Computed values

| formula | functional | unrelaxed W_sep [J m⁻²] | interlayer distance [angstrom] | WF of the contact [eV] | vacuum level with the sheet relative to that without it [eV] |
|---|---|---|---|---|---|
| monolayer MoS2 on Ni(100) | r2SCAN+rVV10 | 1.908 | 1.946 | 5.062 | -0.112 |
| monolayer MoTe₂ in contact with Fe (110) | r2SCAN+rVV10 | 1.464 | 2.461 | 5.003 | -0.670 |
| monolayer MoTe₂ in contact with CoSi₂ (110) | r2SCAN+rVV10 | 0.872 | 2.624 | 5.087 | -0.928 |
| monolayer BiOBr in contact with Pb (110) | r2SCAN+rVV10 | 0.283 | 3.173 | 3.771 | 0.619 |